Calculations on Ta₅V₂C₆Si [R3m] (+2% biaxial strain parallel to (0001)) with DFT-r2SCAN yield a DOS within ~0.4 eV of E_F of 0.459 states/eV per atom, an energy relative to the unstrained structure of 14.60 meV per atom and an average of the two in-plane principal stresses (tension taken as positive) of 9.992 GPa.

Calculations on BaB₆ [Pm3̄m] (+1.5% biaxial strain parallel to (111)) with AM05 (remark: without LO-TO splitting) yield a highest phonon wavenumber at q = 0 (without LO–TO splitting) of 1106 cm-1.

Calculations on B₂PN [P4̄m2] (-1.6% biaxial strain parallel to (001)) with DFT-r2SCAN yield a m_h* (harmonic average over directions) of 0.258 m₀, an energy relative to the unstrained structure of 7.651 meV per atom and an average of the two in-plane principal stresses (tension taken as positive) of -8.707 GPa.

With DFT-PBE, we obtain for YSc₂In₂N₅ [R3m] ((0001) in-plane biaxial strain of +2.4%, no out-of-plane cell relaxation) a calculated direct gap E_g,dir of 1.250 eV.

Calculations on ordered In₀.₅Ga₀.₅P [P3m1] (-0.8% biaxial strain parallel to (0001)) with DFT-PBEsol yield an energy relative to the unstrained structure of 1.530 meV per atom and an average of the two in-plane principal stresses (tension taken as positive) of -1.306 GPa.

With DFT-PBEsol, we obtain for Sc₂InN₃ [Immm] (+2.4% biaxial strain parallel to (001)) a volume of 12.1 Å^3/atom.

With GFN1-xTB (tight binding), we obtain for ordered Sn₀.₃Si₀.₇ [I4̄m2] (-0.75% [001] uniaxial strain) an energy relative to the unstrained structure of 0.244 meV per atom and a uniaxial stress (tension positive) of -0.465 GPa.

Calculations on LaSnAlTiO₆ [F4̄3m] (-2.4% [001] uniaxial strain) with DFT-PBEsol yield a ρ of 6.344 g/cm³, a ⟨d_NN⟩ of 2.048 Å, a shortest Sn–neighbor distance in the first coordination shell of 2.693 Å, a maximum distance from Sn to its first-shell neighbors of 2.735 Å and a mean strain normal to the load axis of 0.745 %.

Calculations on MnCo₇ [P4/mmm] (+3% biaxial strain parallel to (001)) with DFT (LDA) yield a magnetic moment of 1.76 Bohr magnetons per atom.

Calculations on NiAlF₅ [C2/m] (-0.8% biaxial strain parallel to (001)) with PBEsol+U yield a volume of 11.3 Å^3/atom.

With DFT-PBE, we obtain for In₂AlN₃ [P3̄m1] (+1.2% [112̄0] uniaxial strain) an effective mass of electrons of 0.13 m₀.

With SevenNet-0 (machine-learned potential), we obtain for Sn2CdSeTe2 [P3m1] an elastic stiffness constant C44 of 20.44 GPa, a Poisson's ratio (Hill) of 0.351, an isotropic aggregate V_P of 3.113 km s⁻¹, a S-wave velocity of the polycrystalline material of 1.493 km s⁻¹ and an elastic Debye temperature θ_D of 161.8 K.

With SCAN, we obtain for Pb₂ZrTiO₆ [Pmm2] a calculated direct gap E_g,dir of 2.761 eV.

Calculations on Mg3Cu3As4 [P-43m] (+1% biaxial strain in the (001) plane) with DFT-PBE yield a ρ of 4.537 g/cm³, a ⟨d_NN⟩ of 2.532 Å, a shortest Mg–neighbor distance in the first coordination shell of 2.692 Å, a maximum distance from Mg to its first-shell neighbors of 2.975 Å and a (001) out-of-plane strain of -1.200 %.

With r2SCAN+D3(BJ), we obtain for CdHgZnS₃ [P3m1] (remark: doubtful: it includes the strain energy of another functional's geometry) a formation enthalpy of -0.69 eV per atom.

Calculations on Nb2Mn4FeCo [P1] with DFT-PBE yield a formation enthalpy of 0.06 eV per atom.